Simulation summary

At the HSE06 level, interstitial Fe in rutile MgF2 (P42/mnm) shows a d_min(Fe–F), q = +3 of 1.88 angstrom, a d_min(Fe–F), q = +2 of 1.87 angstrom and a d_min(Fe–F), q = +1 of 2.02 angstrom.